Within r²SCAN ΔSCF, a Hf atom (bonded to 5 O at 2.03 to 2.17 Å and 1 F at 2.15 Å; bonded to the added F; 3.0 Å into the orthorhombic Hf0.5Zr0.5O2 from the electrode's outer plane that the polarization points towards) at interstitial F (2.4 Å into the orthorhombic Hf0.5Zr0.5O2 from the electrode's outer plane that the polarization points towards) in a stack of TiN(111)–orthorhombic Hf0.5Zr0.5O2–TiN(111) sandwich structure with its oxygen content raised by 5.6 atoms/nm² (remark: atoms' shifts narrowly missed their lab check; one small model of the interface; the oxide has a head-to-head domain wall; a final state screened by an electron from the metal, up to 1 eV under the poorly screened one; the oxide's binding energies are probably too high) is found to have a Hf 4f BE shift vs. HfF4(g) (solid from EF, gas from E_vac) of -8.41 eV.